DFT results

We ran HSE06 on 9R perovskite BaSiO3 and found that its lattice constant a is 5.536 Å, its lattice constant c is 19.93 Å, its density is 6.029 g/cm³ and its mean distance to the nearest neighbour is 2.003 Å. Measurements on BaSiO3 (P212121) find a density of 4.4 g/cm³.